Calculated properties

With PBEsol on HSE06 geometries, we obtain for an N dangling bond (backed by three Ga) (charge 0; spin moment 1 μB; 1.0 Å into the GaN from the interface at the N face (000-1) of GaN; nearest its centre are N at 0.0 Å, Ga at 1.9 Å and Ga at 1.9 Å) in a stack of Si3N4 on the polar faces of GaN (remark: atoms' shifts narrowly missed their lab check; one small model of the interface) an initial-state N 1s binding energy shift due to the defect, for a single atom 3.4 Å from the defect centre of 0.21 eV.